{"compound": "clean Cu(111) versus hydroxylated monoclinic ZrO₂(1̄11) with bridging OH at 4.5 per nm²", "system": "initial uptake of HfCl4 after the inhibitor trimethoxy(propyl)silane (100 Pa; a full layer wherever it stays), precursor partial pressure 10 Pa", "method": "transition-state theory on r2SCAN+rVV10 (no better than guessing on published processes)", "remark": "this method missed its lab check on sticking probabilities; first steps on ideal surfaces, not a film's selectivity; the limits are for a further step that takes 1 s or no time; this approach missed its lab check on selectivity; uptake on ZrO2 may be too low", "minimum log10 ratio of the uptake rate on Cu(111) to that on ZrO₂ at 150 °C": 10.0, "minimum log10 ratio of the uptake rate on Cu(111) to that on ZrO₂ at 250 °C": 6.0, "minimum log10 ratio of the uptake rate on Cu(111) to that on ZrO₂ at 350 °C": 3.3, "upper limit of log10 of the uptake rate on Cu(111) over that on ZrO₂ at 150 °C": 13.0, "upper limit of log10 of the uptake rate on Cu(111) over that on ZrO₂ at 250 °C": 11.5, "upper limit of log10 of the uptake rate on Cu(111) over that on ZrO₂ at 350 °C": 10.5}